DFT results

* ordered Sn0.25Si0.25Ge0.5 (R3m), (11-20) surface plane, 4.1-Å-thick slab passivated with hydrogen: DFT-PBEsol distance between the slab's top and bottom atomic planes, not counting H 2.143 Å, smallest separation between two non-hydrogen atoms 2.390 Å
* Zr2AlC MAX phase (P63/mmc), B substituting for C, 1 in 8: TPSS (remark: doubtful: it includes the strain energy of another functional's geometry) substitution energy 1.48 eV
* BeHg3Zn2S6 (Cm), point defect I_{S} (site 5 of 6), 16.7% I-doped: DFT (LDA) theoretical HOMO-LUMO gap 0.000 eV
* LaBiO3 (R3c), Pb substituting for Bi, 1 in 6: PET-OMat-S (machine-learned potential) substitution energy 0.82 eV
* ordered Ge0.4Si0.6 (Cm), point defect V_{Ge}× (next to 4 Si), 30-atom supercell: DFT-PBE mean outward displacement of first-shell atoms from the defect site -0.216 Å, maximum change in position of a host atom 0.260 Å
* lanthanum yttriate (LaYO3) (P2/m), point defect Y_{i}×, 30-atom supercell: DFT-r2SCAN maximum change in position of a host atom 0.394 Å
* dilithium disulfide (LiS) (P63/mmc): GW (G₀W₀@PBE) theoretical E_gap 2.53 eV
* CdZn5S5O (P3m1): SevenNet-0 (machine-learned potential) K0 67 GPa
* ZnSiPAs (R3m), (11-20) surface plane, film 9.7 angstroms in thickness: MS2 (remark: doubtful: it includes the strain energy of another functional's geometry) surface energy 0.55 J/m2
* TiWO5 (Pmn21), (100) surface plane, film 7.6 angstroms in thickness: WC (remark: doubtful: it includes the strain energy of another functional's geometry) surface energy 0.53 J/m2
* NbWS2Se2 (Cm), two-dimensional structure, layer number N = 1: PBE+D3(BJ) mean nearest-neighbor separation 2.463 Å, distance between the outermost atomic planes 3.267 Å, cell parameter a 3.306 Å, b lattice parameter 5.737 Å
* tungsten(IV) selenide (WSe2), two-dimensional structure: DFT-HSE06 CBM depth below vacuum 3.24 eV
* KSbO2 (C2/c), (001) surface plane, film 11.5 angstroms in thickness: DFT-PBEsol CBM depth below vacuum 2.64 eV
* TiAl3-type Pd3In: DFT-PBE (remark: doubtful: it includes the strain energy of another functional's geometry) heat of formation -0.42 eV/atom
* SiNb2N3 (P-3m1): PET-OMAD-S (machine-learned potential) cell volume per atom 9.6 Å³ per atom
* FeCoB2 (Pmn21), (100) surface plane, film 7.5 angstroms in thickness: DFT-PBE mean nearest-neighbor separation 1.933 Å, separation of the film's two opposite outermost atomic planes 5.895 Å, minimum nearest-neighbour distance 1.784 Å
* PdNiGe2 (Pmn21), (100) surface plane, film 3.6 angstroms in thickness: MACE-MPA-0 (machine-learned potential) surface energy 0.95 J/m2
* ordered NbAs0.75P0.25 (C2): DFT-PBEsol (remark: doubtful) theoretical HOMO-LUMO gap 0.039 eV
* YCd2 (P6/mmm): DFT-PBE heat of formation -0.35 eV/atom
* PdGa2Al2Ge (R3m), (11-20) surface plane, film 8.6 angstroms in thickness: DFT (LDA) near-Fermi-level density of states (DOS, window half-width ≈ 0.2 eV) 0.335 states/eV per atom
* MgLa2Ni2 (P4/mbm), neutral La vacancy, 30-atom cell: DFT-PBEsol near-Fermi-level density of states (DOS, window half-width ≈ 0.4 eV) 0.726 states/eV per atom
* Ti4InAlN2 (P-6m2), neutral In-on-Ti antisite (site 1 of 2), 32-atom cell, from the pure elements: SevenNet-0 (machine-learned potential) defect formation enthalpy ΔHf 3.27 eV
* Hg3Sb2S2Cl8 (C2/m): r2SCAN+D3(BJ) K0 25 GPa
* NiAs-type NiBi (P63/mmc), (10-10) surface, 10.7 Å film: DFT-PBEsol mean nearest-neighbor separation 2.598 Å, separation of the film's two opposite outermost atomic planes 9.223 Å, minimum nearest-neighbour distance 2.518 Å